* Ti2Pt3Cu3 (space group R32, no. 155): r²SCAN L* (CIELAB colour) 77, color coordinate a* 2, CIELAB b* 0.00, colour coordinate C* (CIELAB) 2
* Ag2MnTeO6 (space group R3): HSE maximum absolute local magnetic moment on Mn (atomic-sphere integration) 2.68 Bohr magnetons
* Zr4Co3Rh (space group Pm, no. 6): r²SCAN nearest-neighbour Zr–Co distance 2.53 Å, nearest-neighbour Zr–Rh distance 2.62 Å
* BaMoF5 (space group P212121, no. 19): r²SCAN+U electron effective mass m* 4.70 m_e